Simulation summary

Formula & Case & Functional & Remark & ⁹¹Zr isotropic hyperfine coupling constant [MHz] \\
\hline
m-ZrO2 & Sr substitutional on Zr complexed with an O-site vacancy, charge -1, spin 1/2, on the O site with 3 Zr at a mean 2.09 Å, about C1 symmetry, nucleus: Zr with 6 O at 2.07 to 2.18 Å, with the most spin & DD-PBE0 on HSE06 geometries & hardly checked against measurements for such a metal; much of the isotropic part may be the PAW potential's error; the isotropic part is numerically unsure by about 3 MHz; the orbital term is left out, and may be large; the isotropic part lacks core polarization & -113 \\